Q: What does HSE06 give for trigonal MgPbGe2Cl14 in #163?
A: The theoretical min. direct gap is 2.95 eV.

Q: What does HSE06 give for monoclinic CdPbI4 in #12?
A: The theoretical min. direct gap is 3.28 eV.

Q: What does HSE06+D3 give for Pb2Cu2Ge3O9 in P3?
A: The theoretical min. direct gap is 2.69 eV, the crystallographic density Dx is 7.21 g cm⁻³ and the formation energy ΔEcp relative to the most competing phases is 38 meV per atom.

Q: What does HSE06 give for orthorhombic TlF (thallium fluoride) in #57?
A: The theoretical min. direct gap is 3.84 eV.

Task: estimate the r2SCAN+rVV10 result for trigonal ScTlS2 in #164.
Answer: theoretical min. direct gap 2.06 eV

Task: estimate the HSE06 result for CaAu2S2 in I41/amd.
Answer: theoretical min. direct gap 2.08 eV

Q: What does HSE06 give for triclinic Ag2SiSe3 in #2?
A: The theoretical min. direct gap is 2.34 eV.

Task: estimate the HSE06 result for ZnSb2O4 in P42/mbc.
Answer: theoretical min. direct gap 3.57 eV

Task: estimate the HSE06 result for monoclinic BiCa2I in #12.
Answer: theoretical min. direct gap 1.87 eV

Q: What does r2SCAN+U give for PbV2O7 in R-3?
A: The theoretical min. direct gap is 2.90 eV.

Task: estimate the HSE06 result for rhombohedral ThCuON in #160.
Answer: theoretical min. direct gap 3.21 eV

Q: What does HSE06 give for rhombohedral NaYO2 (sodium yttrium oxide) in #166?
A: The theoretical min. direct gap is 6.04 eV.